{"compound": "tetragonal CdPbO2", "space_group": "P4mm", "method": "LDA", "computed minimum direct band gap [eV]": 0.750}
{"compound": "monoclinic ZnCdSc4Se8", "space_group": "C2", "method": "PET-MAD-S 1.6 (machine-learned potential)", "remark": "without LO-TO splitting", "highest-frequency Γ mode without LO–TO splitting [cm⁻¹]": 295}